{"formula": "amorphous InGaZnO4 of low density (5.24 g/cm³)", "case": "Zn atom (neighbours O at 1.88 and 2.19 Å; H at 1.68 Å; nearest metal Ga at 2.54 Å; 1.68 Å from the defect) at an O vacancy holding one H (charge 0; as H on metal; the missing O was bonded to 1 In and 2 Zn; nearest metals Zn at 1.9 Å, In at 2.4 Å, Zn at 2.9 Å, Ga at 3.1 Å and Ga at 3.4 Å)", "xc": "HSE06 on r2SCAN geometries", "remark": "a learned potential made the glass; the structure isn't a minimum in HSE06; this form is never the stable one in HSE06", "integrated s spin density within the atom's PAW sphere [electrons]": 0.078, "p-orbital spin population in the atom's PAW sphere [electrons]": 0.083, "atomic d spin population ρ_d within the PAW radius [electrons]": 0.005}